Computed values

monoclinic InS [C2/m, no. 12] by PBE+D3(BJ) -> incompressibility 36 GPa
Li3Al2As2 [C2/m] by PBEsol -> ΔEf -0.25 eV/atom
monoclinic ordered SbSBr₀.₂₅I₀.₇₅ [Pm, no. 6] by PBE+D3(BJ) -> ΔEf -0.56 eV/atom
rhombohedral MoCo₃GeSi₃ [R3, no. 146], at 2 GPa by LDA -> mean density of states in a window of roughly ±0.2 eV centred on EF 0.720 states/eV per atom
hexagonal Sn₃As₄ [P6₃/m, no. 176] by PET-OMat-S (machine-learned potential) -> incompressibility 27 GPa
monoclinic LiPSe₂ [Cc, no. 9], +2.4% biaxial strain in the (100) plane by HSE06@PBE -> computed energy band gap 1.81 eV
trigonal ordered CdS₀.₁₂₅Se₀.₅Te₀.₃₇₅ [P3m1, no. 156], -0.5% biaxial strain in the (0001) plane by Stillinger-Weber (force field) -> total energy per atom referenced to zero strain 0.432 meV atom⁻¹, mean in-plane stress σ∥ (positive = tensile) -0.478 GPa
monoclinic Al₃B₄N₇ [Cm, no. 8] by HSE06@PBE -> computed direct band gap 4.651 eV